First-principles data

[r2SCAN+rVV10] CsAuPaS3 (Cmcm): size of the spin moment per protactinium atom with spin-orbit interaction included = 0.85 μ_B